First-principles data

Calculations on KMgSb in P4/nmm with DFT-HSE06 yield a calculated E_g^dir of 1.89 eV, a calculated E_g (with SOC) of 1.67 eV and a calculated minimum vertical band gap in the presence of SOC of 1.69 eV.

Calculations on Eu₂ZnCoO₂Se₂ in P3m1 with DFT-HSE06 yield a calculated E_g^dir of 0.88 eV.

With DFT-HSE06, we obtain for SrAl2P2 in P63/mmc a calculated E_g^dir of 2.04 eV and a calculated E_g (with SOC) of 0.68 eV.

With DFT-HSE06, we obtain for NaTiF5 in C2/c a calculated E_g^dir of 6.32 eV and a calculated E_g (with SOC) of 6.31 eV.

With DFT-HSE06, we obtain for ZrV2O7 in Pa-3 a calculated E_g^dir of 4.08 eV and a calculated E_g (with SOC) of 4.05 eV. In experiments on it, the optical gap is 2.05 eV (ceramic, 298 K, UV-vis absorption).

Calculations on Cu₂ZnSI₂ in Cmc2₁ with r2SCAN+rVV10 yield a calculated E_g^dir of 1.64 eV and a calculated E_g (with SOC) of 1.58 eV.

With r2SCAN+rVV10, we obtain for Rb₂PtSb₂ in Cmcm a calculated E_g^dir of 0.80 eV and a calculated E_g (with SOC) of 0.75 eV.

With DFT-HSE06, we obtain for CaCuP2O7 in P21/c a calculated E_g^dir of 4.30 eV.